Calculated properties

- monoclinic Sc3H2FBr3I3 [Cm, monoclinic]: vdW-DF-cx atomic volume 21.8 Å³ per atom
- rhombohedral InGaZnO4 [R3m, rhombohedral], -2% uniaxial deformation along [0001]: r2SCAN meta-GGA atomic volume 11.6 Å³ per atom
- rhombohedral NbRu3Si4 [R3, rhombohedral]: SevenNet-l3i5 (machine-learned potential) wavenumber of the lowest-lying optical phonon at the Brillouin zone centre (negative if imaginary) 98.12 cm^-1
- monoclinic Si6CSn2Ge3 [C2, monoclinic], (001) biaxial strain, ε_∥ = +1.6%, ε_⊥ = 0: SevenNet-0 (machine-learned potential) wavenumber of the lowest-lying optical phonon at the Brillouin zone centre (negative if imaginary) 70.76 cm^-1
- Ga4BAs5 [R3m]: r2SCAN+D4 calculated electronic band gap 0.24 eV
- Ru3ZnGa2 [P4/mmm]: PET-OMat-S (machine-learned potential) B_0 188 GPa
- L12 CoPt3, shear strain of +2.4% between the [110] and [001] directions: r2SCAN meta-GGA wavenumber of the lowest-lying optical phonon at the Brillouin zone centre (negative if imaginary) 110.8 cm^-1
- trigonal SrAg2Se2 [P-3m1, trigonal]: vdW-DF2 harmonic average of the effective mass of holes over crystal directions 0.180 m₀, Hill-averaged shear modulus G_H 12.93 GPa, polycrystalline Young's modulus (Hill) 35.08 GPa, second-order elastic constant C11 64.14 GPa, second-order elastic constant C12 29.44 GPa
- orthorhombic ordered CsYMg0.5Cd0.5Se3 [Amm2, orthorhombic], at the lattice parameters of Cs2Y2MgZnSe6: DFT (PBEsol) calculated electronic band gap 2.18 eV
- rhombohedral ZnMn3Te4 [R3m, rhombohedral]: r2SCAN meta-GGA (remark: not the ground state) harmonic average of the effective mass of holes over crystal directions 0.254 m₀, largest local magnetic moment (spin contribution) 4.630 μB
- rhombohedral MgSn2 [R-3m, rhombohedral]: r2SCAN meta-GGA heat of formation -0.04 eV per atom
- monoclinic CaBi2S4 [C2/m, monoclinic]: r2SCAN meta-GGA harmonic average of the effective mass of holes over crystal directions 0.818 m₀, highest Gamma-point phonon wavenumber of the calculated cell 272.7 cm^-1
- monoclinic Ag2HgSnS3Se [Cm, monoclinic], -2% uniaxial deformation along [010]: PBE0-1/3 calculated E_g (direct) 2.010 eV
- trigonal AlSiCN [P3m1, trigonal]: HSE06 hybrid DFT calculated electronic band gap 4.46 eV
- tetragonal LuPO4 [P4/nbm, tetragonal]: DFT (PBEsol) wavenumber of the lowest-lying optical phonon at the Brillouin zone centre (negative if imaginary) 102.2 cm^-1, mean electronic dielectric constant ε_∞ 3.781, mean long-wavelength refractive index 1.944, Δn (n_e − n_o) -0.016 [lab value: LuPO4 (I41/amd): refractive index 1.675 (at 589 nm, in the basal plane)]
- rhombohedral ordered CdS0.6Te0.4 [R3m, rhombohedral]: r2SCAN+D3(BJ)-ATM (remark: doubtful: it includes the strain energy of another functional's geometry) heat of formation -0.68 eV per atom
- orthorhombic SnMoGe2 [Pmc21, orthorhombic]: PET-OMat-S (machine-learned potential) wavenumber of the lowest-lying optical phonon at the Brillouin zone centre (negative if imaginary) -29.58 cm^-1
- trigonal BaPdBiO6 [P312, trigonal]: HSE06 hybrid DFT heat of formation -0.92 eV per atom
- orthorhombic ordered In0.2Al0.8P [Imm2, orthorhombic], shear strain of +6.75% between the [100] and [001] directions: MACE-MPA-0 (machine-learned potential) elastic strain energy 17.60 meV atom⁻¹, shear component of the stress tensor 3.804 GPa
- monoclinic BaWAs3 [C2/m, monoclinic]: DFT (PBEsol) Debye temperature from elastic constants 192.7 K
- CaCo2Si2 [I4/mmm], +1.2% biaxial strain in the (001) plane: r2SCAN meta-GGA density of states within about 0.2 eV of the Fermi energy 0.389 states/eV per atom, elastic strain energy 3.640 meV atom⁻¹, direction-averaged in-plane stress σ_ip (positive for tension) 3.251 GPa
- Hf2GeN4 [I-42d]: r2SCAN meta-GGA harmonic average of the effective mass of holes over crystal directions 0.863 m₀, highest Gamma-point phonon wavenumber of the calculated cell 795.3 cm^-1
- TiTe2 [Fd-3m]: r2SCAN meta-GGA (remark: doubtful) wavenumber of the lowest-lying optical phonon at the Brillouin zone centre (negative if imaginary) 72.36 cm^-1
- La3NOS2 [C2/m], +1.5% shear strain between [100] and [010]: r2SCAN meta-GGA wavenumber of the lowest-lying optical phonon at the Brillouin zone centre (negative if imaginary) 62.58 cm^-1, mean electronic dielectric constant ε_∞ 5.587, mean long-wavelength refractive index 2.364